First-principles data

indium titanate (In₂TiO₅) in Pnma, no. 62 by G0W0@r2SCAN, with spin-orbit coupling where it matters, at 300 K → density-of-states mass of the electrons by G0W0 0.29 mₑ
Y₂MgPd₂ in P4/mbm, no. 127 by DFT (r2SCAN) → shear modulus 27 GPa, Young's modulus 72 GPa